DFT results

hexagonal lanthana (space group P-3m1), substitutional Ge on the La site adjacent to substitutional F on the O site, charge +1, spin 1/2, on the O site with 6 La at a mean 2.73 Å, about Cs symmetry, nucleus: Ge with 4 O at 1.88 to 1.93 Å, part of the defect and with the most spin by DFT-HSE06 (remark: this charge is never the stable one; the isotropic part lacks core polarization) → smallest-magnitude principal value of the ⁷³Ge hyperfine tensor -679 MHz, ⁷³Ge principal hyperfine coupling constant of intermediate magnitude -679 MHz, ⁷³Ge principal hyperfine coupling constant (largest in magnitude) -717 MHz
germanium-I, interstitial Ti atom, at the measured lattice, charge +1, spin 3/2, about Td symmetry, nucleus: Ge with 4 Ge at 2.43 to 2.45 Å, 5.0 Å from the atom with the most spin, mean of 4 alike by DFT-HSE06 (remark: the isotropic part lacks core polarization) → smallest-magnitude principal value of the ⁷³Ge hyperfine tensor -6.32 MHz, ⁷³Ge principal hyperfine coupling constant of intermediate magnitude -6.43 MHz, ⁷³Ge principal hyperfine coupling constant (largest in magnitude) -6.43 MHz